When ordered Ge₀.₅Si₀.₅S₂ [P-4m2] is calculated with r2SCAN+rVV10, the volume is 21.5 Å³ per atom. When ordered CdS₀.₅Se₀.₅ [P3m1] is calculated with r²SCAN, the volume is 27.2 Å³ per atom.